DFT results

r²SCAN gives an Al dopant on a Ni site (Al_Ni) (next to 1 Co, 1 Ge, 7 Ni and 4 Si) in CoNi7Si2Ge2 [Pm] (1 in 14) an a of 5.059 Å, a b of 3.740 Å, a lattice constant c of 7.163 Å, a mean dopant-site bond length (CN = 13) of 2.566 Å and a lattice volume change on a per-atom basis of 1.916 %.
v2-sregTM predicts that the (100) face of InSn3 [I4/mmm] (9.3 Å film) has a work function of 4.02 eV.
r²SCAN gives an In dopant on a Zn site (In_Zn) (next to 4 S) in Zn3S2Se [I-4m2] (1 in 15) a net spin magnetic moment per cell of 0.926 μ_B and a largest on-site spin moment of 0.233 μ_B.
optB86b-vdW gives neutral antisite Ge on the Rh sublattice (Ge_Rh) in SrRhGe3 [I4mm] (25-atom cell, from the pure elements) (remark: doubtful: it includes the strain energy of another functional's geometry) a formation energy E_f of 1.74 eV.
MACE-MPA-0 (machine-learned potential) predicts that Br substituting for Te (6-fold site) in GeAs2Te4 [R-3m] (1 in 16) (remark: doubtful: it includes the strain energy of another functional's geometry) has a substitution energy of -0.29 eV.
r²SCAN gives a neutral Au vacancy defect (Vac_Au) (site 1 of 5) in Au14AgAl [P4/mmm] (32-atom cell) an average outward breathing displacement of the defect's nearest neighbours of -0.067 Å and a maximum host-atom displacement of 0.081 Å.
r²SCAN gives LiLuNiGe [F-43m] an a of 6.167 Å, a density of 8.868 g/cc, a mean nearest-neighbour distance of 2.671 Å and a shortest interatomic distance of 2.671 Å.
GGA-PBEsol predicts that TiVN [P3m1] has a ΔH_f of -1.25 eV/atom.
r²SCAN predicts that Ni2Co8Pt [C2/m] has a magnetization M of 1.51 μB/atom.
HSE gives the (11-20) face of Ti4InGeC2 [P-6m2] (7.7 Å film) a density of states within about 0.2 eV of the Fermi energy of 0.352 states/eV per atom.
HSEsol gives Pb substituting for Nb in NbS [P3m1] (1 in 18) a density of states within about 0.4 eV of the Fermi energy of 0.488 states/eV per atom.
r²SCAN gives TiNbTa8Mo2 [P-1] an average distance from Ti to its 8 nearest neighbors of 2.851 Å.
GGA-PBEsol gives Ge substituting for In in LaZnIn [P63mc] (1 in 8) a density of states within about 0.4 eV of the Fermi energy of 0.443 states/eV per atom.
optB88-vdW gives AuCuIn2Te4 [I-4] an incompressibility of 43 GPa.
DFT-LDA predicts that a neutral S vacancy defect (Vac_S) (site 1 of 5) in Mg2Zn4S5Se [Cm] (36-atom cell, from the pure elements) (remark: doubtful: it includes the strain energy of another functional's geometry) has a formation energy E_f of 4.36 eV.
GGA-PBEsol predicts that the (111) face of UGe3 [Pm-3m] (4.8 Å film) has a specific surface energy of 1.51 J/m².
r²SCAN gives neutral H in an interstitial position (H_i) in hcp Cd (36-atom cell) a maximum host-atom displacement of 0.241 Å.
sX-LDA predicts that a Ge dopant on an In site (Ge_In) in a sheet of InSbO3 (1 in 6) has a calculated widest DOS gap near the Fermi level E_F of 2.769 eV, a calculated energy gap between occupied and unoccupied states of 0.671 eV, a net spin magnetic moment per cell of 1 μ_B and a largest on-site spin moment of 0.308 μ_B.
SCAN+rVV10 predicts that In substituting for Ge in GeSb4Se4 [P-3m1] (1 in 4) has a substitution energy of -0.61 eV.
GGA-PBEsol predicts that Fe4CoAl2 [R-3m] has an elastic modulus C13 of 78.81 GPa, an elastic modulus C33 of 379.7 GPa, an elastic modulus C44 of 84.11 GPa, a largest on-site spin moment of 2.085 μ_B, a VRH Poisson's ratio of 0.274 and a polycrystalline longitudinal sound velocity of 6.564 km s⁻¹.
HISS gives the (001) face of K2SnBr4 [C2/m] (15.7 Å film) a calculated bandgap energy of 3.50 eV.
r²SCAN predicts that the (11-20) face of W2Al [P-3m1] (11.1 Å film) has a density of states within about 0.2 eV of the Fermi energy of 0.529 states/eV per atom.
DFT-LDA gives the (11-20) surface of CdZn3S2Te2 [P3m1] (10.3 Å film) an EA of 4.27 eV.
HSE predicts that ScAg3As2O7N [Cm] (far pair) has a net spin magnetic moment per cell of 2 μ_B and a largest on-site spin moment of 0.652 μ_B.
HSE predicts that the (010) face of Y2S2Se [Immm] (10.7 Å film) has an ionization potential of 6.33 eV.
GGA-PBEsol gives the (001) surface of BaTeSe2 [C2/c] (7.2 Å film) a mean nearest-neighbour distance of 2.712 Å, an extent of the slab's atomic coordinates along the surface normal of 6.497 Å and a shortest interatomic distance of 2.538 Å.
DFT-LDA predicts that a slab model of the (100) surface of CaBi2F8 (about 8 Å thick (on the ordered crystal's own axes)) has a calculated E_g^dir of 4.178 eV.
optB88-vdW gives the (100) surface of LaPtPdAl2 [P4/nmm] (4.4 Å film) a calculated bandgap energy of 0.00 eV.
EAM (force field) predicts that Ta4NiPt [I422] has an isotropic shear modulus μ (Hill approximation) of 52.01 GPa, a Young's modulus E in the Hill approximation of 141.6 GPa, a mixing enthalpy with respect to I4/mcm Ta2Ni and I4/mcm Ta2Pt of 1.437 meV atom⁻¹, a VRH Poisson's ratio of 0.362, a polycrystalline longitudinal sound velocity of 3.842 km s⁻¹ and a speed of sound (shear waves, polycrystal) of 1.789 km s⁻¹.
HSE gives a neutral Al vacancy (next to 3 As and 1 P) in Al2PAs [Pca21] (32-atom cell) a calculated widest DOS gap near the Fermi level E_F of 0.625 eV and a calculated energy gap between occupied and unoccupied states of 0.000 eV.
WC predicts that CuV2O6 [P-1] (remark: doubtful: it includes the strain energy of another functional's geometry) has a ΔH_f of -1.97 eV/atom.
HSE gives Y4Zr3O12 [P-1] a calculated bandgap energy of 5.77 eV.